Relaxed structures from a DFT study of Tl on Si's site at the perfect screw dislocation in Si (Fd-3m)

They can include metastable forms and reference structures, such as a clean host or a free molecule. Learned potentials proposed many of the starting structures, and made any amorphous part.

The defect in the dipole's cell (Si575Tl, charge -1), relaxed in r2SCAN:
576
Lattice="20.3435 -18.8596 1.9249 19.8426 18.8596 -1.9245 0 0 15.3992" pbc="T T T"
Si 28.893 9.819 -0.96
Si 13.286 8.965 -0.685
Si 26.658 9.079 -0.74
Si 24.425 5.963 -0.561
Si 13.281 6.61 -0.622
Si 24.412 13.012 -0.576
Si 17.765 5.876 -0.459
Si 19.984 6.684 -0.451
Si 19.974 9.041 -0.493
Si 15.506 9.773 -0.549
Si 22.194 9.851 -0.538
Si 15.505 12.131 -0.516
Si 22.188 12.208 -0.486
Si 17.723 12.935 -0.443
Si 17.793 3.522 -0.319
Si 17.703 15.29 -0.312
Si 19.913 16.107 -0.292
Si 15.731 0.364 -0.027
Si 39.065 0.388 0.008
Si 19.853 18.459 -0.046
Si 13.568 -0.452 0.05
Si 5.596 0.443 0.081
Si 28.795 0.524 0.262
Si 24.646 -3.489 0.408
Si 13.504 -2.811 0.361
Si 5.487 2.788 0.359
Si 34.523 3.466 0.386
Si 26.875 -2.697 0.53
Si 32.306 2.643 0.505
Si 11.319 -3.7 0.643
Si 7.719 3.511 0.609
Si 11.308 -6.019 0.717
Si 7.712 5.885 0.706
Si 29.148 -6.674 0.847
Si 30.036 6.699 0.837
Si 29.148 -9.036 0.925
Si 30.036 9.049 0.917
Si 9.056 -6.683 1.04
Si 9.928 9.015 0.977
Si 9.928 6.652 1.054
Si 31.362 -5.9 1.191
Si 27.783 3.743 1.232
Si 27.793 6.047 1.162
Si 12.163 9.761 1.196
Si 25.546 9.851 1.236
Si 31.354 -3.525 1.285
Si 14.411 5.845 1.349
Si 25.545 12.215 1.298
Si 6.764 -2.663 1.377
Si 12.205 2.678 1.352
Si 16.634 6.645 1.441
Si 23.323 6.716 1.398
Si 16.627 9.002 1.392
Si 23.316 9.071 1.369
Si 18.848 9.807 1.432
Si 14.381 12.913 1.397
Si 4.545 -3.485 1.499
Si 33.587 -2.804 1.533
Si 25.587 2.983 1.483
Si 14.426 3.486 1.495
Si 21.106 5.905 1.48
Si 18.839 12.163 1.476
Si 21.056 12.972 1.464
Si 10.284 -0.549 1.603
Si 18.917 2.735 1.64
Si 21.129 3.547 1.614
Si 21.029 15.325 1.604
Si 33.488 -0.46 1.807
Si 23.122 -0.474 1.936
Si 2.199 0.419 1.906
Si 12.402 0.353 1.884
Si 18.986 0.384 1.909
Si 35.707 0.359 1.908
Tl 25.43 0.462 1.871
Si 16.78 -0.429 1.957
Si 6.676 -0.338 2.027
Si 19.159 -16.12 2.179
Si 21.369 -15.303 2.202
Si 21.258 -3.58 2.22
Si 16.833 -2.782 2.189
Si 21.349 -12.949 2.333
Si 19.074 -6.72 2.342
Si 14.622 -3.586 2.291
Si 23.452 -2.765 2.27
Si 35.656 2.703 2.261
Si 4.362 3.577 2.285
Si 16.877 -12.227 2.371
Si 23.567 -12.145 2.41
Si 16.869 -9.871 2.423
Si 23.568 -9.787 2.444
Si 19.088 -9.07 2.383
Si 14.636 -5.939 2.42
Si 21.287 -5.922 2.357
Si 14.655 -13.031 2.46
Si 25.793 -6.621 2.522
Si 10.154 -2.773 2.511
Si 31.145 3.47 2.549
Si 12.424 -9.078 2.62
Si 25.787 -8.978 2.583
Si 12.423 -6.733 2.629
Si 28.045 -3.488 2.592
Si 28.033 -5.857 2.708
Si 8.814 2.869 2.656
Si 31.149 5.84 2.687
Si 28.802 0.538 2.823
Si 8.71 0.563 2.931
Si 28.894 9.832 2.897
Si 7.935 -5.866 3.033
Si 11.061 5.848 3.047
Si 32.509 -6.748 3.114
Si 28.893 2.852 3.072
Si 26.659 6.722 3.149
Si 26.663 9.078 3.142
Si 7.946 -3.497 3.153
Si 30.256 -2.771 3.234
Si 11.062 3.482 3.185
Si 13.286 6.635 3.234
Si 13.279 8.997 3.171
Si 24.424 5.964 3.34
Si 15.506 9.781 3.301
Si 22.191 9.844 3.311
Si 15.498 12.137 3.334
Si 24.409 13.001 3.263
Si 24.462 3.619 3.435
Si 17.758 5.868 3.389
Si 19.978 6.677 3.395
Si 19.971 9.034 3.355
Si 22.186 12.2 3.362
Si 17.717 12.942 3.409
Si 34.714 -3.591 3.451
Si 3.395 -2.716 3.482
Si 15.564 2.698 3.477
Si 17.781 3.511 3.526
Si 17.695 15.298 3.542
Si 36.926 -2.785 3.553
Si 22.259 2.764 3.551
Si 19.905 16.11 3.563
Si 3.242 -0.376 3.82
Si 26.872 -0.427 3.844
Si 36.879 -0.431 3.784
Si 15.601 0.355 3.832
Si 39.084 0.386 3.834
Si 19.834 18.46 3.829
Si 13.377 -0.46 3.932
Si 20.06 -0.398 3.892
Si 5.407 0.438 3.899
Si 22.236 0.41 3.855
Si 32.521 0.352 3.857
Si 22.495 -16.091 4.1
Si 18.031 -15.345 4.137
Si 17.949 -3.572 4.132
Si 20.158 -2.755 4.112
Si 30.404 -0.545 4.131
Si 13.49 -2.804 4.21
Si 5.473 2.796 4.21
Si 34.518 3.486 4.248
Si 18.006 -12.989 4.276
Si 24.689 -12.929 4.337
Si 20.227 -12.181 4.268
Si 20.22 -9.824 4.311
Si 15.753 -6.729 4.334
Si 22.438 -6.662 4.305
Si 17.97 -5.928 4.261
Si 24.647 -3.488 4.256
Si 13.536 -12.247 4.431
Si 15.755 -9.087 4.365
Si 22.443 -9.02 4.356
Si 24.661 -5.85 4.404
Si 26.89 -2.713 4.416
Si 32.299 2.676 4.382
Si 26.912 -12.148 4.509
Si 13.538 -9.892 4.499
Si 26.912 -9.793 4.524
Si 11.258 -3.526 4.458
Si 7.658 3.686 4.496
Si 11.267 -5.9 4.554
Si 7.671 6.005 4.572
Si 29.148 -6.685 4.702
Si 30.016 6.647 4.679
Si 29.143 -9.043 4.771
Si 9.932 9.023 4.828
Si 30.018 9.011 4.76
Si 9.051 -6.666 4.9
Si 9.925 6.666 4.899
Si 31.402 -6.021 5.026
Si 27.799 5.88 5.023
Si 31.417 -3.702 5.1
Si 27.809 3.505 5.117
Si 12.161 9.776 5.074
Si 25.53 9.877 5.086
Si 6.772 -2.695 5.198
Si 12.214 2.647 5.23
Si 14.41 5.831 5.197
Si 16.628 9 5.24
Si 23.306 9.086 5.23
Si 25.53 12.229 5.153
Si 4.551 -3.502 5.336
Si 25.579 2.777 5.349
Si 14.434 3.468 5.349
Si 21.095 5.907 5.331
Si 16.633 6.64 5.291
Si 23.304 6.736 5.263
Si 18.85 9.806 5.28
Si 18.843 12.164 5.322
Si 14.384 12.914 5.256
Si 21.063 12.975 5.311
Si 33.602 -2.813 5.383
Si 21.04 15.331 5.449
Si 8.689 0.532 5.451
Si 18.908 2.736 5.485
Si 21.125 3.549 5.451
Si 33.675 -0.455 5.694
Si 6.571 -0.371 5.732
Si 25.706 0.43 5.666
Si 16.753 -0.436 5.772
Si 23.469 -0.375 5.754
Si 2.197 0.416 5.805
Si 18.932 0.385 5.753
Si 35.837 0.36 5.77
Si 12.298 0.322 5.879
Si 19.166 -16.124 6.024
Si 21.377 -15.314 6.048
Si 16.819 -2.787 6.031
Si 14.611 -3.597 6.138
Si 21.29 -3.53 6.069
Si 23.508 -2.716 6.122
Si 35.676 2.701 6.103
Si 4.358 3.574 6.141
Si 21.354 -12.958 6.182
Si 16.882 -12.213 6.225
Si 19.099 -9.051 6.236
Si 19.093 -6.695 6.195
Si 21.313 -5.886 6.207
Si 14.661 -13.017 6.321
Si 23.573 -12.156 6.261
Si 16.878 -9.856 6.276
Si 23.566 -9.801 6.294
Si 14.628 -5.952 6.262
Si 12.405 -9.093 6.442
Si 25.793 -9.019 6.428
Si 12.406 -6.736 6.431
Si 25.787 -6.659 6.367
Si 28.025 -3.542 6.436
Si 8.822 2.754 6.362
Si 31.121 3.474 6.427
Si 10.163 -2.883 6.504
Si 31.132 5.845 6.546
Si 28.019 -5.895 6.571
Si 30.36 -0.585 6.648
Si 28.889 9.811 6.739
Si 10.263 -0.578 6.781
Si 7.917 -5.861 6.893
Si 30.264 -2.892 6.943
Si 11.044 5.842 6.888
Si 32.505 -6.729 7.012
Si 7.916 -3.496 7.032
Si 11.03 3.475 7.006
Si 26.651 6.722 6.95
Si 13.286 8.964 7.014
Si 26.654 9.071 6.962
Si 28.911 2.748 7.064
Si 13.281 6.609 7.077
Si 15.506 9.772 7.15
Si 24.411 13.013 7.125
Si 17.762 5.877 7.242
Si 24.435 5.924 7.158
Si 19.981 6.683 7.25
Si 19.973 9.041 7.208
Si 22.19 9.858 7.169
Si 15.505 12.13 7.183
Si 22.185 12.213 7.219
Si 34.712 -3.592 7.308
Si 3.415 -2.718 7.323
Si 15.581 2.705 7.336
Si 24.454 3.565 7.275
Si 17.723 12.934 7.256
Si 36.922 -2.783 7.415
Si 22.239 2.763 7.396
Si 17.793 3.523 7.38
Si 17.704 15.289 7.388
Si 19.913 16.109 7.407
Si 32.393 0.316 7.56
Si 22.289 0.409 7.629
Si 3.373 -0.375 7.678
Si 20.077 -0.402 7.688
Si 26.654 -0.374 7.715
Si 36.88 -0.433 7.683
Si 15.718 0.363 7.682
Si 39.067 0.389 7.709
Si 19.856 18.46 7.653
Si 13.558 -0.455 7.756
Si 5.597 0.442 7.78
Si 22.49 -16.09 7.961
Si 18.041 -15.338 7.982
Si 17.942 -3.565 7.977
Si 20.154 -2.753 7.955
Si 28.78 0.525 7.976
Si 18.014 -12.984 8.123
Si 20.232 -12.178 8.114
Si 17.965 -5.921 8.109
Si 24.648 -3.504 8.104
Si 13.5 -2.814 8.062
Si 5.487 2.786 8.059
Si 34.524 3.467 8.085
Si 24.691 -12.93 8.197
Si 20.224 -9.823 8.158
Si 15.75 -9.083 8.215
Si 22.445 -9.018 8.203
Si 15.746 -6.726 8.185
Si 22.439 -6.662 8.155
Si 24.663 -5.863 8.25
Si 26.872 -2.7 8.248
Si 32.305 2.643 8.205
Si 13.522 -12.234 8.284
Si 13.523 -9.869 8.346
Si 11.316 -3.704 8.343
Si 7.719 3.508 8.309
Si 26.906 -12.131 8.409
Si 26.91 -9.782 8.403
Si 11.305 -6.023 8.417
Si 7.712 5.882 8.407
Si 30.013 6.665 8.539
Si 29.149 -9.047 8.629
Si 29.151 -6.688 8.556
Si 30.02 9.025 8.616
Si 9.053 -6.689 8.741
Si 9.932 9.003 8.676
Si 9.93 6.643 8.754
Si 31.363 -5.906 8.893
Si 27.75 3.678 8.934
Si 27.76 5.999 8.862
Si 12.165 9.757 8.897
Si 25.545 9.85 8.935
Si 31.356 -3.53 8.988
Si 14.409 5.845 9.049
Si 25.544 12.214 8.998
Si 6.763 -2.663 9.078
Si 12.203 2.677 9.052
Si 16.631 6.647 9.141
Si 23.325 6.706 9.097
Si 16.626 9.003 9.092
Si 23.317 9.066 9.068
Si 18.846 9.808 9.132
Si 14.383 12.912 9.096
Si 4.544 -3.484 9.199
Si 33.587 -2.804 9.234
Si 25.562 2.792 9.214
Si 14.424 3.487 9.194
Si 21.105 5.902 9.18
Si 18.838 12.164 9.176
Si 21.053 12.979 9.164
Si 10.276 -0.551 9.302
Si 18.917 2.735 9.339
Si 21.131 3.544 9.312
Si 21.028 15.33 9.305
Si 33.477 -0.458 9.507
Si 25.497 0.432 9.538
Si 23.331 -0.381 9.62
Si 2.201 0.419 9.605
Si 12.392 0.352 9.585
Si 18.988 0.384 9.608
Si 35.702 0.359 9.607
Si 16.779 -0.431 9.658
Si 6.674 -0.338 9.728
Si 19.159 -16.12 9.878
Si 21.37 -15.304 9.901
Si 21.28 -3.537 9.915
Si 16.83 -2.785 9.889
Si 21.349 -12.949 10.033
Si 19.09 -6.699 10.041
Si 14.618 -3.59 9.992
Si 23.492 -2.723 9.963
Si 35.657 2.703 9.96
Si 4.362 3.577 9.985
Si 16.88 -12.221 10.071
Si 23.567 -12.146 10.11
Si 16.875 -9.862 10.123
Si 23.567 -9.789 10.144
Si 19.097 -9.056 10.083
Si 14.63 -5.945 10.12
Si 21.309 -5.892 10.055
Si 14.657 -13.028 10.159
Si 25.793 -6.628 10.222
Si 10.151 -2.775 10.21
Si 31.152 3.476 10.25
Si 12.412 -9.093 10.319
Si 25.788 -8.983 10.283
Si 12.416 -6.745 10.329
Si 28.039 -3.498 10.295
Si 28.032 -5.867 10.413
Si 8.813 2.868 10.357
Si 31.151 5.843 10.389
Si 28.805 0.554 10.498
Si 8.707 0.562 10.633
Si 28.892 9.827 10.596
Si 7.933 -5.868 10.733
Si 11.061 5.846 10.748
Si 32.512 -6.751 10.815
Si 28.903 2.862 10.776
Si 26.661 6.716 10.849
Si 26.661 9.073 10.838
Si 7.944 -3.499 10.853
Si 30.25 -2.775 10.933
Si 11.062 3.481 10.886
Si 13.285 6.634 10.935
Si 13.279 8.996 10.872
Si 24.437 5.933 11.021
Si 15.506 9.781 11.002
Si 22.188 9.85 11.003
Si 15.499 12.137 11.034
Si 24.409 13.002 10.961
Si 24.459 3.576 11.145
Si 17.757 5.87 11.087
Si 19.978 6.676 11.094
Si 19.971 9.034 11.053
Si 22.184 12.205 11.057
Si 17.717 12.942 11.109
Si 34.715 -3.592 11.151
Si 3.395 -2.714 11.182
Si 15.563 2.698 11.175
Si 17.78 3.513 11.225
Si 17.695 15.299 11.241
Si 36.927 -2.785 11.252
Si 22.248 2.766 11.262
Si 19.905 16.113 11.264
Si 26.767 -0.34 11.391
Si 3.243 -0.374 11.521
Si 36.882 -0.431 11.478
Si 15.592 0.355 11.526
Si 22.293 0.415 11.54
Si 39.086 0.387 11.531
Si 19.834 18.462 11.528
Si 13.37 -0.461 11.629
Si 20.099 -0.4 11.563
Si 5.407 0.439 11.6
Si 32.502 0.355 11.553
Si 22.496 -16.091 11.8
Si 18.031 -15.344 11.836
Si 17.952 -3.568 11.829
Si 20.164 -2.752 11.811
Si 30.384 -0.549 11.837
Si 13.487 -2.805 11.909
Si 5.473 2.797 11.911
Si 34.519 3.486 11.946
Si 18.008 -12.988 11.974
Si 24.689 -12.93 12.037
Si 20.228 -12.179 11.967
Si 20.222 -9.821 12.01
Si 15.756 -6.727 12.033
Si 22.441 -6.656 12.005
Si 17.974 -5.924 11.96
Si 24.64 -3.484 11.952
Si 13.538 -12.245 12.13
Si 15.757 -9.084 12.063
Si 22.445 -9.015 12.054
Si 24.665 -5.848 12.103
Si 26.861 -2.665 12.076
Si 32.298 2.68 12.085
Si 26.912 -12.149 12.21
Si 13.538 -9.891 12.198
Si 26.913 -9.795 12.224
Si 11.256 -3.528 12.157
Si 7.659 3.686 12.196
Si 11.264 -5.902 12.253
Si 7.671 6.005 12.273
Si 29.155 -6.701 12.395
Si 30.02 6.651 12.381
Si 29.147 -9.055 12.467
Si 9.932 9.023 12.528
Si 30.02 9.014 12.459
Si 9.05 -6.669 12.599
Si 9.925 6.666 12.6
Si 31.403 -6.023 12.724
Si 27.804 5.887 12.726
Si 31.412 -3.703 12.802
Si 27.813 3.513 12.823
Si 12.161 9.777 12.774
Si 25.532 9.878 12.782
Si 6.772 -2.694 12.898
Si 12.215 2.648 12.93
Si 14.411 5.832 12.897
Si 23.307 6.738 12.935
Si 16.628 9 12.94
Si 23.307 9.087 12.911
Si 25.531 12.23 12.85
Si 4.551 -3.501 13.036
Si 14.434 3.469 13.048
Si 21.098 5.907 13.028
Si 16.634 6.641 12.991
Si 18.85 9.806 12.98
Si 18.843 12.164 13.021
Si 14.384 12.914 12.956
Si 21.063 12.976 13.01
Si 33.599 -2.812 13.08
Si 25.582 2.788 13.074
Si 21.04 15.332 13.149
Si 8.69 0.533 13.153
Si 18.907 2.738 13.182
Si 21.123 3.549 13.165
Si 25.708 0.437 13.334
Si 33.676 -0.452 13.383
Si 6.571 -0.37 13.432
Si 18.942 0.384 13.421
Si 16.759 -0.436 13.451
Si 23.473 -0.37 13.471
Si 2.197 0.418 13.505
Si 35.838 0.362 13.461
Si 12.299 0.323 13.578
Si 19.167 -16.123 13.722
Si 21.378 -15.312 13.747
Si 16.821 -2.786 13.728
Si 14.612 -3.595 13.835
Si 21.291 -3.527 13.77
Si 23.508 -2.712 13.823
Si 35.676 2.701 13.802
Si 4.358 3.577 13.841
Si 21.355 -12.957 13.88
Si 16.883 -12.212 13.923
Si 19.1 -9.05 13.935
Si 19.095 -6.693 13.895
Si 21.315 -5.884 13.907
Si 14.662 -13.016 14.02
Si 23.573 -12.153 13.959
Si 16.879 -9.855 13.975
Si 23.567 -9.798 13.993
Si 14.63 -5.95 13.96
Si 12.407 -9.09 14.141
Si 25.794 -9.013 14.126
Si 12.407 -6.733 14.13
Si 25.79 -6.651 14.067
Si 28.013 -3.525 14.113
Si 8.822 2.755 14.063
Si 31.124 3.481 14.128
Si 28.024 -5.885 14.244
Si 10.164 -2.882 14.203
Si 31.139 5.853 14.247
Si 30.387 -0.574 14.357
Si 10.265 -0.577 14.481
Si 7.918 -5.86 14.591
Si 30.256 -2.881 14.64
Si 11.044 5.845 14.59
Si 32.505 -6.728 14.712
Si 7.916 -3.496 14.731
Si 11.031 3.477 14.707
Si 26.655 6.732 14.651
Si 28.917 2.76 14.77
Si 34.711 -3.592 15.006
Si 3.415 -2.718 15.023
Si 15.582 2.706 15.035
Si 24.441 3.626 14.967
Si 36.921 -2.782 15.113
Si 22.245 2.762 15.106
Si 26.741 -0.419 15.283
Si 32.418 0.318 15.257
Si 22.249 0.4 15.328
Si 3.372 -0.374 15.378
Si 20.051 -0.403 15.367
Si 36.878 -0.432 15.379
Si 22.49 -16.089 15.661
Si 18.042 -15.338 15.681
Si 17.942 -3.566 15.675
Si 20.152 -2.755 15.658
Si 18.014 -12.985 15.822
Si 20.232 -12.178 15.813
Si 17.963 -5.923 15.808
Si 24.691 -12.928 15.897
Si 20.224 -9.824 15.857
Si 15.752 -9.083 15.914
Si 22.446 -9.017 15.901
Si 15.745 -6.725 15.883
Si 22.44 -6.661 15.856
Si 24.663 -5.851 15.949
Si 13.527 -12.23 15.983
Si 13.525 -9.865 16.045
Si 26.906 -12.127 16.108
Si 26.91 -9.776 16.102
